1. stepped Si(001)-(2×1) with rebonded SB steps, H-terminated except at the reaction site, reaction SiH2Cl2(g) → SiH2Cl* + Cl* (dissociative adsorption) at the two atoms of the upper terrace's last dimer (bare Si and bare Si), 4.73 nm² supercell: transition-state theory on rev-vdW-DF2//r²SCAN+rVV10 (remark: r2SCAN+rVV10 missed its lab check on barriers) common logarithm of the barrier-crossing frequency per free site, in s⁻¹, from the gas at 1 Torr and 400 °C 2.3, common logarithm of the barrier-crossing frequency per free site, in s⁻¹, from the gas at 1 Torr and 600 °C 2.1, common logarithm of the barrier-crossing frequency per free site, in s⁻¹, from the gas at 1 Torr and 800 °C 2.0, common logarithm of the barrier-crossing frequency per free site, in s⁻¹, from the gas at 1 Torr and 1000 °C 2.0, log10 of the rate constant in s⁻¹ from the adsorbed state at 400 °C 10.9, log10 of the rate constant in s⁻¹ from the adsorbed state at 600 °C 11.1
2. amorphous SiO2 with 4.1 OH/nm², reaction O-SiHCl2* + H2O → O-SiHCl(OH)* + HCl (co-reactant's ligand exchange; following O-H* + SiHCl3 → O-SiHCl2* + HCl; the grafted Si is bonded to one O of the surface), 1.45 nm² supercell: transition-state theory on HSE06-D3(BJ)//r²SCAN+rVV10 (remark: r2SCAN+rVV10 missed its lab check on barriers; one patch of a glass that a learned potential made) common logarithm of the barrier-crossing frequency per free site, in s⁻¹, from the gas at 1 Torr and 100 °C -0.7, common logarithm of the barrier-crossing frequency per free site, in s⁻¹, from the gas at 1 Torr and 200 °C -0.4, common logarithm of the barrier-crossing frequency per free site, in s⁻¹, from the gas at 1 Torr and 300 °C -0.1, common logarithm of the barrier-crossing frequency per free site, in s⁻¹, from the gas at 1 Torr and 400 °C 0.1, log10 of the rate constant in s⁻¹ from the adsorbed state at 100 °C 3.1, log10 of the rate constant in s⁻¹ from the adsorbed state at 200 °C 4.8
3. Si(001) surface with a 2×1 surface unit cell and H termination, reaction Si3H8(g) + H* → SiH3* + Si2H6(g) (exchange with a surface group; the molecule's Si atom gives one of its own H atoms to the leaving group, and takes the surface's) at a surface Ge atom next to Ge, 2.36 nm² supercell: transition-state theory on rev-vdW-DF2//r²SCAN+rVV10 (remark: not checked against measurements) common logarithm of the barrier-crossing frequency per free site, in s⁻¹, from the gas at 1 Torr and 400 °C -8.5, common logarithm of the barrier-crossing frequency per free site, in s⁻¹, from the gas at 1 Torr and 600 °C -6.1, common logarithm of the barrier-crossing frequency per free site, in s⁻¹, from the gas at 1 Torr and 800 °C -4.6, common logarithm of the barrier-crossing frequency per free site, in s⁻¹, from the gas at 1 Torr and 1000 °C -3.5, log10 of the rate constant in s⁻¹ from the adsorbed state at 400 °C 0.5, log10 of the rate constant in s⁻¹ from the adsorbed state at 600 °C 3.4